Computed values

| Crystal | System | Functional | Remark | Result |
|---|---|---|---|---|
| interstitial H in amorphous InGaZnO4 (cooled at 3 K/ps) | 168-atom sample no. 4 | r2SCAN + transition-state theory | a learned potential made the glass; the activation energy is too high, to judge by measurements | log₁₀(D / cm² s⁻¹) in charge state +1 at 100 °C -17.5; log₁₀(D / cm² s⁻¹) in charge state +1 at 200 °C -14.1; log₁₀(D / cm² s⁻¹) in charge state +1 at 300 °C -11.8; log₁₀(D / cm² s⁻¹) in charge state +1 at 400 °C -10.2 |
| interstitial H in amorphous In-Ga-Zn oxide (In:Ga:Zn = 1:4:1) | 174-atom sample no. 3 | DD-PBE0 + transition-state theory with r2SCAN prefactors | a learned potential made the glass; the activation energy is too high, to judge by measurements | trap-limited defect diffusivity at 100 °C as log10(D in cm²/s), E_F at the CBM, trapping in charge state -1 -26.0; trap-limited defect diffusivity at 200 °C as log10(D in cm²/s), E_F at the CBM, trapping in charge state -1 -20.6; trap-limited defect diffusivity at 300 °C as log10(D in cm²/s), E_F at the CBM, trapping in charge state -1 -17.2; trap-limited defect diffusivity at 400 °C as log10(D in cm²/s), E_F at the CBM, trapping in charge state -1 -14.7 |
| oxygen vacancy in amorphous indium–gallium–zinc oxide (In:Ga:Zn atomic ratio 3:1:2) | sample #4, 168 atoms | HSE06 (relaxed in HSE06) + transition-state theory with r2SCAN prefactors | a learned potential made the glass; not checked against measurements; corrected for the glass's own relaxation | log₁₀(D / cm² s⁻¹) in charge state +2 at 100 °C -24.1; log₁₀(D / cm² s⁻¹) in charge state +2 at 200 °C -19.1; log₁₀(D / cm² s⁻¹) in charge state +2 at 300 °C -15.8; log₁₀(D / cm² s⁻¹) in charge state +2 at 400 °C -13.6 |
| an O vacancy in amorphous Ga-Zn oxide (Ga:Zn = 1:1) | 162-atom sample no. 1 | HSE06 (relaxed in HSE06) + transition-state theory with r2SCAN prefactors | a learned potential made the glass; not checked against measurements | log₁₀(D / cm² s⁻¹) in charge state +2 at 100 °C -26.4; log₁₀(D / cm² s⁻¹) in charge state +2 at 200 °C -20.8; log₁₀(D / cm² s⁻¹) in charge state +2 at 300 °C -17.2; log₁₀(D / cm² s⁻¹) in charge state +2 at 400 °C -14.6 |
| interstitial H in amorphous In-Ga-Zn oxide (In:Ga:Zn = 3:1:1) | mean over samples | HSE06 (relaxed in HSE06) + transition-state theory with r2SCAN prefactors | a learned potential made the glass; the activation energy is too high, to judge by measurements | log₁₀(D / cm² s⁻¹) in charge state +1 at 100 °C -18.5; log₁₀(D / cm² s⁻¹) in charge state +1 at 200 °C -14.8; log₁₀(D / cm² s⁻¹) in charge state +1 at 300 °C -12.4; log₁₀(D / cm² s⁻¹) in charge state +1 at 400 °C -10.8 |
| interstitial H in amorphous In-Ga-Zn oxide (In:Ga:Zn = 2:1:3) | 162-atom sample no. 1 | HSE06 (relaxed in HSE06) + transition-state theory with r2SCAN prefactors | a learned potential made the glass; the activation energy is too high, to judge by measurements | log₁₀(D / cm² s⁻¹) in charge state +1 at 100 °C -19.9; log₁₀(D / cm² s⁻¹) in charge state +1 at 200 °C -16.1; log₁₀(D / cm² s⁻¹) in charge state +1 at 300 °C -13.6; log₁₀(D / cm² s⁻¹) in charge state +1 at 400 °C -11.8 |
| V_O in amorphous Ga-Zn-O (Ga:Zn = 1:2 at. ratio) | sample #6, 156 atoms | HSE06 + transition-state theory with r2SCAN prefactors | a learned potential made the glass; not checked against measurements | log₁₀(D / cm² s⁻¹) in charge state +2 at 100 °C -16.3; log₁₀(D / cm² s⁻¹) in charge state +2 at 200 °C -13.1; log₁₀(D / cm² s⁻¹) in charge state +2 at 300 °C -11.1; log₁₀(D / cm² s⁻¹) in charge state +2 at 400 °C -9.7 |
| V_O in amorphous In-Ga-O (In:Ga = 1:5 at. ratio) | sample #8, 180 atoms | HSE06 (relaxed in HSE06) + transition-state theory with r2SCAN prefactors | a learned potential made the glass; not checked against measurements | log₁₀(D / cm² s⁻¹) in charge state +2 at 100 °C -21.5; log₁₀(D / cm² s⁻¹) in charge state +2 at 200 °C -17.2; log₁₀(D / cm² s⁻¹) in charge state +2 at 300 °C -14.5; log₁₀(D / cm² s⁻¹) in charge state +2 at 400 °C -12.5 |